Compound & Case & Theory & Hf–F distance (bond broken in the reaction) [Å] & Mayer bond order (MBO) of the Hf–F bond cleaved during the reaction & Al–H distance (bond broken in the reaction) [Å] & Mayer bond order (MBO) of the Al–H bond cleaved during the reaction & Hf-H internuclear distance for the bond formed in going from reactants to products [Å] & Mayer bond order (MBO) of the Hf–H bond created during the reaction \\
\hline
precursor complex in the gas-phase ligand metathesis of HfHF$_{3}$ with AlH$_{3}$ giving HfH$_{2}$F$_{2}$ and AlH$_{2}$F & singlet spin state & ωB97X-D3(BJ) & 1.91 & 1.01 & 1.66 & 0.63 & 2.15 & 0.31 \\